VASP (LDA) predicts that 30 nm of Si with 5×10²⁰ cm⁻³ P on 6×10¹⁷ cm⁻³ In, after 0.002 s at 1250 °C with 5 times the interstitials has a resistance per square of 137 Ω/sq and an activated dopant concentration at the surface of 39.6 10¹⁹ cm⁻³.
r2SCAN meta-GGA predicts that rhombohedral BiScO3 (bismuth scandium oxide) (R-3) has a density of 6.20 g cm⁻³ and an atomization energy per atom of 5.47 eV/atom.
the study of doping limits (r²SCAN+rVV10, against HSE06's band edges) predicts that NiAs-type MgTe (P63/mmc) has an EF − EV at the p-type doping limit of -0.38 eV and an n-type Fermi-level limit below EC of -0.55 eV.
r2SCAN meta-GGA gives trigonal LiTm2AsS2 (P-3m1) a density of 6.37 g cm⁻³ and an energy above the convex hull of competing phases of 18 meV atom⁻¹.
r²SCAN+rVV10 gives orthorhombic CeZr2Sb (Cmcm) (remark: the magnetic order is undecided) a site magnetic moment (max.) of 1.24 Bohr magnetons, a μ_0M_s of 0.00 T, an abs(P(EF)) of 0.0 % and a lowest energy among non-FM spin configurations, referenced to FM of -1.1 meV per magnetic atom.
Our DFT code (PBEsol) gives Si: the Si(001) surface with 1 B, 1 Cl and 2 H added, structure e7a2f8 a relative energy (starting structure = 0) of -0.37 eV.
DFT (PBE) predicts that the (001) face of tetragonal Re2Al (I4/mmm) has a surface formation energy of 2.73 J/m².
DFT (PBEsol) gives trigonal CaCeUO6 (P3m1) a calculated min. direct gap of 1.85 eV.